At the WC level, TaV₂TiC₄ in Pmm2 shows a density of states N(E) averaged over approximately EF ± 0.2 eV of 0.428 states/eV per atom.
At the r²SCAN level, IrCuMg4 in P4/mmm (on the lattice of IrCuIn4) shows a density of states N(E) averaged over approximately EF ± 0.2 eV of 0.332 states/eV per atom, an orientationally averaged unscreened plasma frequency of 5.435 eV, a Drude ħω_p (ab-plane component) of 5.469 eV, a c-axis unscreened plasma energy of 5.367 eV, a directionally averaged resistivity–mean free path product of 14.74 10⁻¹⁶ Ω m² and an ab-plane ρ × λ of 14.73 10⁻¹⁶ Ω m².
According to HISS, NiNb₂Si₂ in Immm has a density of states N(E) averaged over approximately EF ± 0.2 eV of 0.163 states/eV per atom.
According to LDA, Sc2RuNi in Fm-3m has a density of states N(E) averaged over approximately EF ± 0.2 eV of 0.425 states/eV per atom, an average vF of 4.446 10⁵ m/s, a VRH shear modulus G of 61.47 GPa, a Hill-averaged Young's modulus of 162.5 GPa, an elastic constant C11 of 230.4 GPa and an elastic constant C12 of 113.4 GPa.